Relaxed structures from a DFT study of Al(dmap)(CH3)2 adsorbed on Al/Ni-terminated NiAl(110) precovered with 2.4 dmap per nm²

They can include metastable forms and reference structures, such as a clean host or a free molecule. Learned potentials proposed many of the starting structures, and made any amorphous part.

A slab (Al57C27H66N5Ni56O5), relaxed in rev-vdW-DF2 with the first 56 atoms held:
216
Lattice="14.112 0 0 -4.704 11.6418 0 0 0 30" pbc="T T F"
Ni 0 0 6
Ni 7.056 0 6
Al 4.704 0.832 6
Al 11.76 0.832 6
Ni 2.352 1.663 6
Ni 9.408 1.663 6
Al 0 2.495 6
Al 7.056 2.495 6
Ni 4.704 3.326 6
Ni 11.76 3.326 6
Al 2.352 4.158 6
Al 9.408 4.158 6
Ni 0 4.989 6
Ni 7.056 4.989 6
Al -2.352 5.821 6
Al 4.704 5.821 6
Ni 2.352 6.652 6
Ni 9.408 6.652 6
Al 0 7.484 6
Al 7.056 7.484 6
Ni -2.352 8.316 6
Ni 4.704 8.316 6
Al 2.352 9.147 6
Al 9.408 9.147 6
Ni 0 9.979 6
Ni 7.056 9.979 6
Al -2.352 10.81 6
Al 4.704 10.81 6
Ni 3.528 0 8.037
Ni 10.584 0 8.037
Al 1.176 0.832 8.037
Al 8.232 0.832 8.037
Ni 5.88 1.663 8.037
Ni 12.936 1.663 8.037
Al 3.528 2.495 8.037
Al 10.584 2.495 8.037
Ni 1.176 3.326 8.037
Ni 8.232 3.326 8.037
Al -1.176 4.158 8.037
Al 5.88 4.158 8.037
Ni 3.528 4.989 8.037
Ni 10.584 4.989 8.037
Al 1.176 5.821 8.037
Al 8.232 5.821 8.037
Ni -1.176 6.652 8.037
Ni 5.88 6.652 8.037
Al 3.528 7.484 8.037
Al 10.584 7.484 8.037
Ni 1.176 8.316 8.037
Ni 8.232 8.316 8.037
Al -1.176 9.147 8.037
Al 5.88 9.147 8.037
Ni -3.528 9.979 8.037
Ni 3.528 9.979 8.037
Al 1.176 10.81 8.037
Al 8.232 10.81 8.037
Al 11.785 0.847 10.004
Ni 9.412 1.645 10.028
Al 0.011 2.497 10.043
Ni 11.762 3.329 10.014
Al 9.408 4.165 10.045
Al 4.7 5.807 10.036
Al 11.745 5.812 10.041
Ni 9.396 6.647 10.036
Al 7.067 7.476 10.036
Al 9.397 9.147 10.039
Ni 7.033 9.98 10.039
Al -2.367 10.834 10.047
Ni 0.015 0.009 10.068
Ni 7.096 0.009 10.062
Al 4.712 0.834 10.05
Ni 2.366 1.668 10.114
Al 7.062 2.504 10.05
Ni 4.689 3.31 10.066
Al 2.342 4.145 10.054
Ni 0.009 5.012 10.068
Ni 2.309 6.637 10.05
Al -0.008 7.487 10.079
Ni -2.332 8.327 10.077
Ni 4.709 8.341 10.089
Al 2.358 9.152 10.074
Ni -0.019 9.961 10.085
Al 4.701 10.805 10.092
Ni 7.069 4.997 10.168
Ni 10.661 0.106 11.899
Ni 12.948 1.668 11.946
Ni 8.288 3.299 11.935
Ni 3.529 4.917 11.944
Ni 5.875 6.691 11.899
Ni 3.504 0.044 11.959
Ni 5.893 1.711 11.953
Ni 1.175 3.286 11.967
Ni 10.532 4.992 11.985
Ni -1.235 6.552 11.953
Ni 1.255 8.282 11.989
Ni 8.211 8.279 11.965
Ni -3.563 9.992 11.959
Ni 3.491 10.011 12.037
Al 10.607 2.529 12.135
Al -1.189 4.125 12.125
Al 3.518 7.393 12.091
Al 10.556 7.484 12.083
Al 8.21 10.787 12.114
Al 1.169 10.873 12.095
Al 5.931 9.118 12.243
Al -1.27 9.273 12.193
Al 5.889 4.164 12.28
Al 1.133 0.813 12.434
Al 8.242 0.859 12.368
Al 1.195 5.74 12.399
Al 3.532 2.481 12.625
Al 8.269 5.854 12.631
O -0.365 8.256 13.414
O 6.909 4.96 13.726
O 4.816 9.42 13.679
H 5.773 11.123 14.334
O 3.498 2.486 14.421
H 12.76 0.396 14.704
N 8.269 0.689 14.703
N 1.043 5.975 14.659
H 1.872 7.895 14.74
C 5.107 10.329 14.741
H 9.621 10.321 14.735
H 6.169 0.434 14.808
H 6.707 2.115 14.762
H 13.249 2.095 14.802
H 9.077 2.612 14.772
H 2.429 4.362 14.824
H -1.039 5.59 14.781
H 3.135 5.983 14.796
H 10.405 7.819 14.823
C -0.239 8.171 14.831
H 8.732 8.405 14.781
N 0.731 0.704 14.897
H 10.282 1.329 14.95
H 0.006 4.163 14.888
H 10.85 5.51 14.937
H 2.978 10.327 14.915
H 3.368 0.504 14.966
N 8.921 6.329 15.006
H -2.782 10.605 15.067
C 6.943 1.123 15.172
C 13.456 1.089 15.197
C 9.265 1.633 15.232
C 6.903 4.907 15.163
C -0.096 5.211 15.201
C 2.296 5.391 15.182
C 1.001 7.367 15.171
H -1.15 7.674 15.219
H 0.835 10.018 15.184
H -0.926 10.196 15.181
C 3.813 10.97 15.235
H 4.905 4.051 15.272
H 9.574 4.339 15.278
C 9.406 7.686 15.268
C -3.794 10.948 15.307
C 3.126 1.512 15.361
H 6.996 7.018 15.379
H 1.306 2.624 15.497
H 7.457 4.001 15.473
C 9.908 5.359 15.485
H 4.995 5.817 15.528
H 6.776 9.17 15.463
C -0.107 9.538 15.489
C 1.62 1.586 15.675
C 5.497 4.86 15.725
C 7.619 6.152 15.651
C 5.843 9.598 15.855
H 6.932 1.149 16.28
H 13.282 1.063 16.296
H 9.187 1.705 16.337
H -0.101 5.294 16.304
H 2.292 5.425 16.288
H 1.115 7.332 16.273
H 5.225 8.778 16.258
H 3.8 11.029 16.344
H 9.472 7.884 16.357
H -3.982 10.83 16.396
H 4.962 1.816 16.486
H 10.078 5.481 16.575
H -0.119 9.441 16.587
C 3.887 1.738 16.671
H 6.096 10.288 16.677
H 1.446 1.365 16.753
H 5.533 4.699 16.816
H 7.721 6.13 16.759
H 3.558 2.678 17.14
H -2.107 6.8 17.211
H 3.707 0.912 17.379
H -1.284 3.909 17.409
H 0.954 3.745 17.827
H 11.18 4.079 18.066
C 12.165 3.626 18.235
H 12.063 2.526 18.254
C -2.115 7.133 18.26
H -1.85 8.206 18.254
H 10.952 7.083 18.613
H 3.115 4.58 18.693
O 0.629 5.605 18.659
C 0.984 4.252 18.817
C 2.395 4.11 19.378
Al -0.877 6.135 19.427
H 2.677 3.053 19.504
N -1.395 4.115 19.519
H -0.036 2.46 19.619
C -0.031 3.558 19.752
H 10.82 4.213 20.442
H 2.463 4.619 20.351
C 11.801 3.751 20.619
H 11.674 2.657 20.679
H 0.229 3.781 20.799
C -0.758 6.716 21.313
H -0.267 7.702 21.367
H 12.203 4.125 21.569
H -1.746 6.841 21.788
H -0.166 6.045 21.959

A slab (Al57C27H66N5Ni56O5), relaxed in rev-vdW-DF2 with the first 56 atoms held:
216
Lattice="14.112 0 0 -4.704 11.6418 0 0 0 30" pbc="T T F"
Ni 0 0 6
Ni 7.056 0 6
Al 4.704 0.832 6
Al 11.76 0.832 6
Ni 2.352 1.663 6
Ni 9.408 1.663 6
Al 0 2.495 6
Al 7.056 2.495 6
Ni 4.704 3.326 6
Ni 11.76 3.326 6
Al 2.352 4.158 6
Al 9.408 4.158 6
Ni 0 4.989 6
Ni 7.056 4.989 6
Al -2.352 5.821 6
Al 4.704 5.821 6
Ni 2.352 6.652 6
Ni 9.408 6.652 6
Al 0 7.484 6
Al 7.056 7.484 6
Ni -2.352 8.316 6
Ni 4.704 8.316 6
Al 2.352 9.147 6
Al 9.408 9.147 6
Ni 0 9.979 6
Ni 7.056 9.979 6
Al -2.352 10.81 6
Al 4.704 10.81 6
Ni 3.528 0 8.037
Ni 10.584 0 8.037
Al 1.176 0.832 8.037
Al 8.232 0.832 8.037
Ni 5.88 1.663 8.037
Ni 12.936 1.663 8.037
Al 3.528 2.495 8.037
Al 10.584 2.495 8.037
Ni 1.176 3.326 8.037
Ni 8.232 3.326 8.037
Al -1.176 4.158 8.037
Al 5.88 4.158 8.037
Ni 3.528 4.989 8.037
Ni 10.584 4.989 8.037
Al 1.176 5.821 8.037
Al 8.232 5.821 8.037
Ni -1.176 6.652 8.037
Ni 5.88 6.652 8.037
Al 3.528 7.484 8.037
Al 10.584 7.484 8.037
Ni 1.176 8.316 8.037
Ni 8.232 8.316 8.037
Al -1.176 9.147 8.037
Al 5.88 9.147 8.037
Ni -3.528 9.979 8.037
Ni 3.528 9.979 8.037
Al 1.176 10.81 8.037
Al 8.232 10.81 8.037
Al 4.713 0.834 10.05
Al 11.786 0.847 10.003
Ni 9.412 1.645 10.028
Al 0.011 2.497 10.043
Ni 11.762 3.329 10.013
Al 9.408 4.165 10.044
Al 4.7 5.808 10.037
Al 11.744 5.811 10.04
Ni 9.396 6.647 10.035
Al 7.067 7.475 10.036
Al 9.397 9.146 10.038
Ni 7.032 9.98 10.041
Al -2.366 10.834 10.046
Ni 0.016 0.009 10.067
Ni 7.097 0.009 10.061
Ni 2.366 1.668 10.115
Al 7.062 2.505 10.05
Ni 4.689 3.311 10.068
Al 2.341 4.146 10.055
Ni 0.008 5.012 10.068
Ni 2.31 6.638 10.05
Al -0.007 7.487 10.079
Ni -2.331 8.327 10.077
Ni 4.71 8.341 10.089
Al 2.359 9.152 10.075
Ni -0.018 9.962 10.085
Al 4.701 10.806 10.093
Ni 7.069 4.997 10.167
Ni 10.663 0.108 11.899
Ni 12.95 1.667 11.946
Ni 8.288 3.304 11.934
Ni 3.529 4.921 11.944
Ni 5.877 6.691 11.901
Ni 3.506 0.044 11.958
Ni 5.894 1.712 11.952
Ni 1.173 3.286 11.966
Ni 10.53 4.992 11.986
Ni -1.237 6.552 11.95
Ni 1.256 8.282 11.99
Ni 8.212 8.277 11.965
Ni -3.562 9.991 11.958
Ni 3.494 10.011 12.04
Al 10.608 2.531 12.133
Al -1.19 4.125 12.124
Al 3.518 7.394 12.092
Al 10.557 7.483 12.082
Al 8.212 10.786 12.112
Al 1.171 10.874 12.095
Al 5.932 9.116 12.245
Al -1.269 9.273 12.191
Al 5.89 4.166 12.282
Al 1.136 0.813 12.433
Al 8.243 0.862 12.364
Al 1.191 5.741 12.396
Al 3.533 2.483 12.616
Al 8.274 5.855 12.645
O -0.36 8.261 13.413
O 6.903 4.967 13.732
O 4.828 9.427 13.687
H 5.772 11.155 14.295
O 3.498 2.496 14.411
H 12.781 0.367 14.705
N 8.276 0.706 14.698
H 9.082 2.63 14.747
N 1.025 5.971 14.655
H 1.874 7.881 14.74
H 9.665 10.307 14.721
C 5.126 10.357 14.728
H 6.177 0.447 14.803
H 6.713 2.129 14.762
H 13.254 2.071 14.808
H 2.396 4.346 14.816
H -1.061 5.607 14.78
H 3.115 5.96 14.795
H 10.427 7.796 14.826
C -0.232 8.181 14.83
H 8.763 8.409 14.762
N 0.749 0.695 14.894
H 10.288 1.351 14.944
H -0.031 4.168 14.881
H 2.998 10.341 14.92
H 3.391 0.516 14.971
H 10.822 5.46 14.952
N 8.916 6.333 15.012
H -2.743 10.611 15.066
C 6.95 1.136 15.169
C 13.471 1.065 15.199
C 9.27 1.657 15.219
C 6.875 4.944 15.17
C -0.122 5.218 15.197
C 2.271 5.374 15.179
C 0.997 7.362 15.169
H -1.149 7.698 15.222
H 0.875 10.008 15.181
H -0.882 10.222 15.163
C 3.831 10.99 15.233
H 4.865 4.119 15.268
C 9.421 7.685 15.262
C -3.761 10.939 15.3
C 3.138 1.525 15.358
H 9.517 4.338 15.357
H 6.998 7.057 15.351
H 6.829 9.242 15.44
H 1.306 2.618 15.501
H 7.408 4.033 15.506
C 9.883 5.356 15.517
H 4.978 5.892 15.48
C -0.079 9.548 15.481
C 7.604 6.186 15.646
C 1.632 1.583 15.675
C 5.461 4.932 15.71
C 5.895 9.658 15.841
H 13.3 1.034 16.298
H 6.939 1.159 16.277
H 9.188 1.74 16.323
H -0.122 5.297 16.3
H 2.266 5.405 16.286
H 1.111 7.325 16.272
H 5.299 8.835 16.269
H 3.825 11.052 16.342
H 9.48 7.893 16.35
H -3.955 10.815 16.387
H 4.973 1.864 16.474
H 10.07 5.516 16.599
H -0.101 9.458 16.579
H 6.148 10.367 16.647
C 3.899 1.771 16.663
H 1.462 1.355 16.752
H 5.477 4.799 16.805
H 7.693 6.182 16.755
H 3.558 2.711 17.125
H -2.061 6.754 17.229
H 3.734 0.949 17.38
H -1.205 3.858 17.395
H 1.034 3.704 17.824
H 11.255 4.055 18.035
H 12.112 2.488 18.231
C 12.231 3.586 18.214
H -1.742 8.163 18.249
C -2.039 7.099 18.274
H 11.034 7.085 18.646
H 3.185 4.537 18.72
O 0.697 5.558 18.663
C 1.052 4.204 18.817
C 2.457 4.062 19.393
Al -0.808 6.084 19.432
H 2.739 3.004 19.518
N -1.333 4.065 19.504
H 0.022 2.405 19.591
C 0.029 3.501 19.738
H 10.879 4.158 20.419
H 2.512 4.566 20.37
C 11.859 3.695 20.599
H 11.731 2.6 20.651
H 0.283 3.71 20.789
C -0.678 6.643 21.325
H -0.191 7.632 21.384
H 12.257 4.063 21.552
H -1.661 6.757 21.814
H -0.074 5.969 21.954

A slab (Al57C27H66N5Ni56O5), relaxed in rev-vdW-DF2 with the first 56 atoms held:
216
Lattice="14.112 0 0 -4.704 11.6418 0 0 0 30" pbc="T T F"
Ni 0 0 6
Ni 7.056 0 6
Al 4.704 0.832 6
Al 11.76 0.832 6
Ni 2.352 1.663 6
Ni 9.408 1.663 6
Al 0 2.495 6
Al 7.056 2.495 6
Ni 4.704 3.326 6
Ni 11.76 3.326 6
Al 2.352 4.158 6
Al 9.408 4.158 6
Ni 0 4.989 6
Ni 7.056 4.989 6
Al -2.352 5.821 6
Al 4.704 5.821 6
Ni 2.352 6.652 6
Ni 9.408 6.652 6
Al 0 7.484 6
Al 7.056 7.484 6
Ni -2.352 8.316 6
Ni 4.704 8.316 6
Al 2.352 9.147 6
Al 9.408 9.147 6
Ni 0 9.979 6
Ni 7.056 9.979 6
Al -2.352 10.81 6
Al 4.704 10.81 6
Ni 3.528 0 8.037
Ni 10.584 0 8.037
Al 1.176 0.832 8.037
Al 8.232 0.832 8.037
Ni 5.88 1.663 8.037
Ni 12.936 1.663 8.037
Al 3.528 2.495 8.037
Al 10.584 2.495 8.037
Ni 1.176 3.326 8.037
Ni 8.232 3.326 8.037
Al -1.176 4.158 8.037
Al 5.88 4.158 8.037
Ni 3.528 4.989 8.037
Ni 10.584 4.989 8.037
Al 1.176 5.821 8.037
Al 8.232 5.821 8.037
Ni -1.176 6.652 8.037
Ni 5.88 6.652 8.037
Al 3.528 7.484 8.037
Al 10.584 7.484 8.037
Ni 1.176 8.316 8.037
Ni 8.232 8.316 8.037
Al -1.176 9.147 8.037
Al 5.88 9.147 8.037
Ni -3.528 9.979 8.037
Ni 3.528 9.979 8.037
Al 1.176 10.81 8.037
Al 8.232 10.81 8.037
Ni 0.005 0.003 10.034
Ni 7.057 0.004 10.004
Al 4.706 0.839 10.046
Al 11.761 0.835 10.04
Ni 4.688 3.307 10.041
Al 2.356 4.177 9.999
Ni 7.049 4.967 9.994
Al 4.686 5.805 10.036
Al 0.032 7.501 10.017
Ni -2.341 8.328 9.98
Al 9.402 9.16 10.036
Ni -0.004 9.987 10.03
Al 4.697 10.807 10.03
Ni 2.374 1.657 10.107
Ni 9.42 1.705 10.076
Al -0.012 2.501 10.059
Al 7.056 2.492 10.05
Al 9.427 4.183 10.108
Ni -0.014 5.007 10.147
Al 11.73 5.796 10.099
Ni 2.376 6.673 10.13
Ni 9.396 6.657 10.096
Al 7.03 7.491 10.057
Ni 4.675 8.294 10.079
Al 2.349 9.147 10.077
Ni 7.058 9.981 10.133
Al -2.344 10.827 10.059
Ni 11.716 3.325 10.169
Ni 10.56 0.01 11.911
Ni 1.312 3.32 11.857
Ni 5.766 6.642 11.943
Ni -1.138 6.77 11.87
Ni -3.543 10.008 11.942
Ni 12.919 1.636 11.98
Ni 5.84 1.67 11.961
Ni 8.219 3.353 12.004
Ni 3.461 4.956 11.952
Ni 8.315 8.238 11.957
Ni 1.16 8.284 11.988
Ni 3.552 9.971 11.976
Ni -1.074 11.619 11.964
Al 8.202 0.828 12.114
Al 5.866 4.174 12.104
Al 8.101 5.826 12.075
Al 10.634 7.548 12.069
Al -1.184 9.171 12.146
Al 1.221 10.796 12.142
Al 1.162 0.82 12.214
Al 5.86 9.137 12.214
Al -1.136 4.133 12.251
Ni 10.537 5.015 12.25
Al 8.224 10.831 12.283
Al 1.115 5.771 12.368
Al 10.613 2.385 12.474
Al 3.488 7.46 12.622
Al 3.596 2.585 12.697
O 7.371 9.405 13.452
O 2.524 1.183 13.565
O -0.147 4.917 13.724
Al 9.194 4.123 14.122
H -2.345 6.088 14.125
C 10.781 5.634 14.289
O 10.285 2.65 14.394
O 3.187 7.176 14.351
H 0.226 2.338 14.452
H 9.51 9.019 14.585
H 8.988 0.222 14.658
H 6.226 3.007 14.745
H 10.116 6.418 14.692
H 5.601 1.364 14.775
H 7.066 7.901 14.824
H 1.024 11.212 14.832
H 3.779 0.209 14.87
C 2.85 0.798 14.926
N 4.135 2.887 14.94
H 12.733 2.903 14.931
H 4.879 4.861 14.861
C 7.38 8.962 14.852
H -0.881 9.769 14.889
H -3.088 10.688 14.947
C 0.143 4.417 15.063
H 3.145 4.763 15.133
H 10.982 4.925 15.12
H 5.399 9.783 15.126
H 11.213 1.058 15.249
C 5.48 2.357 15.217
C -0.307 2.974 15.171
H 1.237 4.504 15.183
H 3.68 8.996 15.182
H -0.678 8.063 15.302
N 1.082 9.193 15.32
C 4.101 4.29 15.385
C 8.795 9.054 15.427
H 2.596 10.644 15.4
C 9.082 0.861 15.55
C 10.344 1.699 15.48
H 7.365 5.366 15.461
C 3.266 8.014 15.481
H 0.81 0.492 15.607
H 8.196 1.514 15.608
C -0.337 9.075 15.551
C 6.39 9.831 15.595
C 1.517 10.548 15.556
H 6.735 10.87 15.551
C -2.938 11.594 15.552
C 3.115 2.099 15.658
H 2.187 2.684 15.674
C 8.156 4.648 15.733
H -0.753 6.263 15.71
H -2.934 8.17 15.889
H 8.915 10.049 15.921
H 5.133 7.088 16.091
H 1.371 7.261 16.095
C 1.874 8.238 16.076
H -0.163 2.587 16.191
H 7.671 3.802 16.244
C -0.505 5.29 16.154
H 5.662 2.319 16.31
N 9.141 7.967 16.338
H 9.11 0.227 16.448
H 4.28 4.346 16.476
H -1.471 4.836 16.475
H 8.813 5.154 16.459
C 4.179 7.396 16.542
H -0.625 9.315 16.606
H 1.272 10.899 16.591
H -2.642 11.293 16.569
H 3.431 1.91 16.705
H 11.4 3.16 16.718
H 6.299 9.545 16.652
C 10.577 2.42 16.817
C 10.523 8.092 16.769
H 12.493 0.6 16.948
H 3.701 6.51 16.987
H 9.666 2.985 17.065
H 1.972 8.573 17.14
H 7.236 7.605 17.176
H 1.399 3.706 17.349
N 0.355 5.542 17.313
H 10.816 7.2 17.343
H 4.381 8.116 17.352
H -3.419 8.989 17.41
C 8.259 7.849 17.488
H -0.616 7.359 17.742
C 12.194 0.981 17.934
N 10.825 1.471 17.903
C 0.804 4.348 18.009
H 8.614 7.028 18.129
H 8.232 8.78 18.103
H 12.922 1.769 18.233
C -0.322 6.429 18.247
H -0.039 3.745 18.42
H 12.276 0.152 18.654
H -1.239 5.965 18.68
H 1.446 4.646 18.851
H 0.357 6.684 19.074
C 10.447 2.014 19.198
H 9.387 2.304 19.188
H 11.05 2.907 19.485
H 10.59 1.248 19.974

A slab (Al57C27H66N5Ni56O5), relaxed in rev-vdW-DF2 with the first 56 atoms held:
216
Lattice="14.112 0 0 -4.704 11.6418 0 0 0 30" pbc="T T F"
Ni 0 0 6
Ni 7.056 0 6
Al 4.704 0.832 6
Al 11.76 0.832 6
Ni 2.352 1.663 6
Ni 9.408 1.663 6
Al 0 2.495 6
Al 7.056 2.495 6
Ni 4.704 3.326 6
Ni 11.76 3.326 6
Al 2.352 4.158 6
Al 9.408 4.158 6
Ni 0 4.989 6
Ni 7.056 4.989 6
Al -2.352 5.821 6
Al 4.704 5.821 6
Ni 2.352 6.652 6
Ni 9.408 6.652 6
Al 0 7.484 6
Al 7.056 7.484 6
Ni -2.352 8.316 6
Ni 4.704 8.316 6
Al 2.352 9.147 6
Al 9.408 9.147 6
Ni 0 9.979 6
Ni 7.056 9.979 6
Al -2.352 10.81 6
Al 4.704 10.81 6
Ni 3.528 0 8.037
Ni 10.584 0 8.037
Al 1.176 0.832 8.037
Al 8.232 0.832 8.037
Ni 5.88 1.663 8.037
Ni 12.936 1.663 8.037
Al 3.528 2.495 8.037
Al 10.584 2.495 8.037
Ni 1.176 3.326 8.037
Ni 8.232 3.326 8.037
Al -1.176 4.158 8.037
Al 5.88 4.158 8.037
Ni 3.528 4.989 8.037
Ni 10.584 4.989 8.037
Al 1.176 5.821 8.037
Al 8.232 5.821 8.037
Ni -1.176 6.652 8.037
Ni 5.88 6.652 8.037
Al 3.528 7.484 8.037
Al 10.584 7.484 8.037
Ni 1.176 8.316 8.037
Ni 8.232 8.316 8.037
Al -1.176 9.147 8.037
Al 5.88 9.147 8.037
Ni -3.528 9.979 8.037
Ni 3.528 9.979 8.037
Al 1.176 10.81 8.037
Al 8.232 10.81 8.037
Al 4.714 0.834 10.047
Al 11.787 0.846 10.005
Ni 9.412 1.644 10.031
Al 0.011 2.495 10.042
Ni 11.761 3.328 10.012
Al 9.409 4.165 10.043
Al 4.699 5.808 10.042
Al 11.738 5.81 10.031
Ni 2.313 6.644 10.046
Ni 9.394 6.647 10.033
Al 7.065 7.473 10.036
Al 9.398 9.146 10.037
Ni 7.031 9.977 10.043
Al -2.363 10.835 10.049
Ni 0.018 0.008 10.065
Ni 7.097 0.009 10.058
Ni 2.367 1.671 10.119
Al 7.062 2.503 10.052
Ni 4.685 3.312 10.071
Al 2.338 4.148 10.054
Ni 0.004 5.01 10.06
Al -0.004 7.489 10.085
Ni -2.33 8.327 10.074
Ni 4.707 8.338 10.095
Al 2.358 9.15 10.084
Ni -0.015 9.964 10.089
Al 4.701 10.804 10.096
Ni 7.069 4.995 10.156
Ni 10.666 0.109 11.9
Ni 8.293 3.309 11.932
Ni 3.515 4.925 11.945
Ni -1.252 6.548 11.932
Ni 5.886 6.687 11.906
Ni 3.516 0.045 11.958
Ni 5.892 1.706 11.953
Ni 12.957 1.662 11.95
Ni 1.166 3.285 11.966
Ni 10.532 4.99 11.987
Ni 1.251 8.276 12.009
Ni 8.216 8.268 11.963
Ni -3.56 9.99 11.955
Ni 3.5 10.004 12.046
Al 10.612 2.53 12.133
Al -1.193 4.119 12.119
Al 3.512 7.389 12.107
Al 10.56 7.482 12.078
Al 8.217 10.783 12.109
Al 1.18 10.874 12.097
Al 5.937 9.109 12.247
Al -1.267 9.268 12.196
Al 5.89 4.159 12.263
Al 1.149 0.811 12.44
Al 8.242 0.865 12.372
Al 1.168 5.742 12.369
Al 3.534 2.488 12.604
Al 8.301 5.855 12.703
O -0.342 8.322 13.455
O 6.888 4.963 13.715
O 4.859 9.433 13.702
H 5.753 11.219 14.206
O 3.448 2.548 14.395
H 9.823 10.259 14.648
H 12.856 0.274 14.711
N 8.29 0.733 14.701
H 9.098 2.658 14.737
H -1.267 5.748 14.744
N 0.841 5.96 14.735
H 8.875 8.407 14.691
C 5.162 10.41 14.698
H 6.187 0.486 14.797
H 13.283 1.99 14.827
H 6.741 2.165 14.8
H 2.116 4.261 14.819
H 10.479 7.654 14.819
H 1.836 7.791 14.839
N 0.815 0.66 14.904
H -0.348 4.236 14.884
H 4.868 6.182 14.921
C -0.244 8.257 14.869
H 3.036 10.359 14.912
H 3.486 0.581 15.006
H 10.302 1.378 14.95
H 10.624 5.212 14.992
H 2.907 5.828 15.005
N 8.844 6.33 14.992
C 6.697 5.112 15.137
H -0.694 10.362 15.121
H -2.617 10.621 15.08
C 13.526 0.988 15.211
C 6.965 1.159 15.182
C 9.283 1.688 15.217
H 4.643 4.425 15.178
C -0.379 5.289 15.201
H 6.976 7.219 15.184
C 0.909 7.343 15.243
C 9.454 7.641 15.225
H 1.027 9.968 15.247
C 3.862 11.015 15.226
C 2.013 5.256 15.269
H -1.202 7.855 15.257
C -3.657 10.9 15.276
C 3.171 1.581 15.368
H 6.966 9.438 15.371
C 5.237 5.302 15.474
C 0.016 9.619 15.502
H 1.289 2.571 15.613
H 7.082 4.195 15.626
H 9.194 4.33 15.565
C 9.702 5.297 15.587
C 7.493 6.328 15.575
C 1.672 1.545 15.717
C 6.015 9.791 15.796
H 13.35 0.944 16.308
H 6.952 1.155 16.291
H 9.199 1.778 16.32
H -0.451 5.336 16.308
H 9.492 7.866 16.311
H 5.496 8.935 16.257
H 3.863 11.067 16.335
H 4.988 2.132 16.421
H 1.942 5.177 16.375
H 0.995 7.315 16.352
H -3.893 10.737 16.35
H 5.128 5.493 16.553
H 9.945 5.548 16.64
H -0.072 9.565 16.6
H 6.24 10.532 16.582
C 3.939 1.917 16.651
H 7.519 6.389 16.681
H 1.54 1.25 16.782
H 3.504 2.817 17.115
H 3.891 1.091 17.38
H 3.63 7.492 17.601
H 8.041 3.89 18.14
H 5.575 3.97 18.08
H 3.53 4.798 18.253
H 4.268 8.94 18.397
C 3.869 7.929 18.585
O 6.259 5.795 18.777
C 6.11 4.407 18.952
C 7.461 3.709 19.056
H 2.912 8.077 19.118
H 7.343 2.621 19.181
C 3.101 4.78 19.262
H 2.291 5.519 19.306
H 2.694 3.773 19.465
Al 5.141 6.857 19.655
H 8.032 4.11 19.909
C 5.266 4.155 20.214
H 4.88 3.119 20.265
N 4.138 5.131 20.259
H 6.597 8.468 21.034
H 5.889 4.344 21.103
C 5.874 7.676 21.297
C 3.536 5.185 21.605
H 2.744 5.946 21.618
H 3.098 4.21 21.88
H 6.42 6.964 21.938
H 5.104 8.16 21.922
H 4.303 5.461 22.338
